DFT results

A nanosheet of ScSeCl in Pmmn (1 ML) was studied in GW (G₀W₀@r2SCAN), where its calculated bandgap energy equals 3.51 eV.
the scandium nickel gallium silicide Sc4Ni4GaSi3 in P2/m was studied in r2SCAN+rVV10, where its calculated bandgap energy equals 0.00 eV.
Within r²SCAN, the (100) facet of yttrium cobalt germanide YCoGe2 in Cmcm (6.1 Å thin film) is found to have a calculated bandgap energy of 0.00 eV.
the indium gallium aluminum telluride In3GaAl2Te6 in Cm was studied in HSE06+D3, where its calculated bandgap energy equals 1.78 eV.
Al2NP in Pmn21 was studied in HSE06, where its calculated bandgap energy equals 1.06 eV.
The (110) surface of Ti3Cu2Al4 in C2/m (11.2 Å film) was studied in r²SCAN, where its calculated bandgap energy equals 0.00 eV.
Ti5WCo4 intermetallic in P4/mmm was studied in HISS, where its calculated bandgap energy equals 0.00 eV.
The (11-20) surface of Hf4AuC2P in P-6m2 (8.3 Å film) was studied in HSE06, where its calculated bandgap energy equals 0.00 eV.